First-principles data

P-for-Sc substitution at the coincidence-type interphase boundary between (111)-oriented Al₃Sc and (0001)-oriented Ti, one solute atom per 0.87 nm², matched at 1:4 surface cells, rotated by 0°, Ti strained by -1.6% and -1.6% | DFT-r2SCAN (remark: not checked against measurements; an idealized interface, with no sites tried inside the Ti; the conductor would break within itself first) | fracture-surface segregation energy of a substitutional solute relative to bulk Al₃Sc, solute on the Al₃Sc side (negative if bound) -1.12 eV
W substituting for Al at the coincidence interface of Al3Sc(111) with two sheets of graphene, one solute atom per 0.87 nm², matched at 3:16 surface cells, rotated by 30°, graphene strained by 1.8% and 1.8% | r²SCAN+rVV10 (remark: not checked against measurements; an idealized interface, with no sites tried inside the graphene) | fracture-surface segregation energy of a substitutional solute relative to bulk Al₃Sc, solute on the Al₃Sc side (negative if bound) 0.15 eV